First-principles data

Formula  Symmetry  System  Theory  Remark  Result
tetragonal (P4mm) PbZr0.5Ti0.5O3(001) sandwiched between short-circuited Pd(001) electrodes  -  16 cation planes thick, ending in (Zr,Ti)O2 below and PbO above, ordered alloy, fcc Pd strained to fit the film, single domain, polarized toward the top interface  PBEsol on r2SCAN+rVV10 geometries  the same calculation in HSE06 missed its lab check; sensitive to the k-mesh; sensitive to spin  electron Schottky barrier height with polarization pointing away from the interface 1.53 eV; conduction-band offset from the electrode Fermi level (P toward the interface) 1.78 eV; hole barrier height for polarization directed away from the interface 0.86 eV; hole injection barrier at the electrode to which the polarization points 0.61 eV
zinc blende gallium(III) phosphide  F-43m  Ru substitutional on Ga, charge -1, spin 1, about C3v symmetry, nucleus: Ga with 4 P at 2.34 to 2.37 Å, 3.85 Å from the atom with the most spin, mean of 6 alike  r2SCAN on HSE06 geometries  the ground state is unsure; the isotropic part lacks core polarization; in a test radical the isotropic part was over 25% off the all-electron value  ⁶⁹Ga isotropic hyperfine coupling 71.1 MHz; dipolar hyperfine coupling T(⁶⁹Ga) (A∥ = A_iso + 2T) 2.71 MHz
diamond-cubic germanium  -  pair made of substitutional B and substitutional Bi, at the measured lattice, charge 0, C3v symmetry  DFT-HSE06  -  ⟨d(B–Ge)⟩ (defect B, 3 neighbors, 64-site cell, 1 k-point) 2.131 angstrom
rhombohedral barium titanium oxide  R3m  Ta substitutional on Ba  DD-RSH-CAM  -  300 K emission peak width (FWHM) for capture of a VBM hole by the +2 charge state 0.71 eV